Computed values

crystal; symmetry; functional; interband ε2 (0.5 eV); interband ε2 (0.75 eV); interband ε2 (1 eV); interband ε2 (1.25 eV); interband ε2 (1.5 eV); interband ε2 (2 eV)
YTiIr2Ga; I-4m2; r2SCAN; 36; 54; 30; 23; 16; 16